First-principles data

With LAK on r2SCAN geometries, we obtain for an O atom (bonded to 1 In, 1 Ga and 2 Zn at 1.83 to 2.42 Å) in low-density amorphous structure of InGaZnO4 at 4.75 grams per cubic centimetre (quenched, defect-free, sample ID 7) (remark: such values missed their lab check; a learned potential made the glass) a ¹⁷O QCC (C_Q) of -3.04 MHz.